Calculated properties

crystal  theory  remark  result
amorphous Si57Al26Sr17 oxide  HSE06 hybrid DFT  a learned potential made the glass  calculated gap with tail states 5.56 eV
amorphous (In2O3)0.282(ZnO)0.474(SnO2)0.244  r²SCAN with HSE06's shift  a learned potential made the glass  refractive index at 633 nm 2.121
amorphous In64Mg22Sn14 oxide  r²SCAN with HSE06's shift  a learned potential made the glass  refractive index at 633 nm 2.042
amorphous (HfO2)0.41(ZrO2)0.35(TiO2)0.24  r²SCAN+rVV10  a learned potential made the glass  density 6.873 g/cm³; Young's modulus 137 GPa; mean coordination of the cations 6.37; mean bond length 2.085 Å; formation energy -3.60 eV/atom
amorphous Ga10Sn8Te50S32 (at.%)  r²SCAN+rVV10  a learned potential made the glass  density 4.892 g/cm³; Young's modulus 23.2 GPa; mean coordination 2.61; mean bond length 2.598 Å; formation energy -0.169 eV/atom
amorphous Co51B25Ni18Ta6  r2SCAN meta-GGA  a learned potential made the glass  density 9.145 g/cm³; mean coordination 11.9; mean bond length 2.398 Å; formation energy -0.0440 eV/atom
amorphous (ZrO2)0.436(SiO2)0.266(HfO2)0.234(Al2O3)0.064  r²SCAN with HSE06's shift  a learned potential made the glass  calculated Tauc gap 5.35 eV; refractive index at 633 nm 1.946
amorphous Si oxynitride with 50% N  r²SCAN with HSE06's shift  a learned potential made the glass  calculated Tauc gap 5.05 eV; refractive index at 633 nm 1.756
amorphous (In2O3)0.653(HfO2)0.347  r2SCAN meta-GGA  a learned potential made the glass  static dielectric constant 16.1
amorphous Hf0.76Al0.14Si0.05Zr0.05O1.11N0.547  r²SCAN with HSE06's shift  a learned potential made the glass  calculated Tauc gap 3.64 eV; refractive index at 633 nm 2.296
amorphous Ga6Ge25Sb14Se55 (at.%)  r²SCAN with HSE06's shift  a learned potential made the glass  refractive index at 1550 nm 3.290
amorphous (Al2O3)0.307(SiO2)0.405(HfO2)0.288  r²SCAN with HSE06's shift  a learned potential made the glass  calculated Tauc gap 5.87 eV; refractive index at 633 nm 1.722
amorphous (Ta2O5)0.552(TiO2)0.272(WO3)0.128(Bi2O3)0.048  r²SCAN with HSE06's shift  a learned potential made the glass  calculated Tauc gap 4.24 eV; refractive index at 633 nm 2.184
amorphous Hf0.58Zr0.42O1.357N0.429  r²SCAN+rVV10  a learned potential made the glass  density 8.062 g/cm³; Young's modulus 156 GPa; mean coordination of the cations 6.19; mean bond length 2.134 Å; formation energy -3.19 eV/atom
amorphous La55Si24Zr21 oxynitride with 44% N  r2SCAN meta-GGA  a learned potential made the glass  static dielectric constant 24.3
amorphous Co56Hf18Fe12P14 (at.%)  r2SCAN meta-GGA  a learned potential made the glass  density 9.939 g/cm³; mean coordination 12.1; mean bond length 2.613 Å; formation energy -0.264 eV/atom
amorphous (SiO2)0.611(La2O3)0.25(Al2O3)0.139  r2SCAN meta-GGA  a learned potential made the glass  formation energy -3.287 eV/atom
amorphous Sn33In30Ga20Zn17 oxide  r2SCAN meta-GGA  a learned potential made the glass  static dielectric constant 13.7
amorphous Si0.56Al0.25Zr0.19O1.272N0.402  r2SCAN meta-GGA  a learned potential made the glass  static dielectric constant 9.44
amorphous (Al2O3)0.55(ZrO2)0.341(TiO2)0.109  r²SCAN+rVV10  a learned potential made the glass  density 3.805 g/cm³; Young's modulus 140 GPa; mean coordination of the cations 5.05; mean bond length 1.908 Å; formation energy -3.32 eV/atom
amorphous (SiO2)0.649(Al2O3)0.318(P2O5)0.034  r²SCAN with HSE06's shift  a learned potential made the glass  calculated Tauc gap 6.31 eV; refractive index at 633 nm 1.539
amorphous SiO2–BaO–B2O3 (58.9 mol% SiO2, 35.8 mol% BaO, 5.3 mol% B2O3)  r²SCAN+rVV10  a learned potential made the glass  mean bond length 2.194 Å; formation energy -3.08 eV/atom
amorphous Ge22Te66Se12  r²SCAN with HSE06's shift  a learned potential made the glass  refractive index at 1550 nm 4.121
amorphous C42H38Si20 (ρ = 1.553 g/cm³)  r²SCAN with HSE06's shift  a learned potential made the glass; this method failed a lab check: refractive index  refractive index at 633 nm 1.797
amorphous Ge32As27Te27Se14  r²SCAN with HSE06's shift  a learned potential made the glass  refractive index at 1550 nm 3.900
amorphous Sb49Te51  r²SCAN+rVV10  a learned potential made the glass  density 5.917 g/cm³; Young's modulus 22.6 GPa; mean coordination 2.69; mean bond length 2.903 Å; formation energy 0.0220 eV/atom
amorphous La0.62Hf0.38O1.449N0.161  r2SCAN meta-GGA  a learned potential made the glass  static dielectric constant 23.8
amorphous SiO2–Na2O (91.9 mol% SiO2, 8.1 mol% Na2O)  r²SCAN with HSE06's shift  a learned potential made the glass  calculated Tauc gap 7.01 eV; refractive index at 633 nm 1.461
amorphous Si0.84Ca0.16O1.384N0.304  r²SCAN with HSE06's shift  a learned potential made the glass  calculated Tauc gap 5.80 eV; refractive index at 633 nm 1.607
amorphous Ge32Te68  r²SCAN with HSE06's shift  a learned potential made the glass  refractive index at 1550 nm 4.735
amorphous (In2O3)0.621(Ga2O3)0.103(SnO2)0.155(ZnO)0.121  r²SCAN+rVV10  a learned potential made the glass  density 6.557 g/cm³; Young's modulus 108 GPa; mean coordination of the cations 5.37; mean bond length 2.111 Å; formation energy -1.79 eV/atom
amorphous (SiO2)0.791(SrO)0.139(Y2O3)0.07  r²SCAN+rVV10  a learned potential made the glass  density 3.029 g/cm³; Young's modulus 67.2 GPa; mean coordination of the cations 4.64; mean bond length 1.929 Å; formation energy -3.15 eV/atom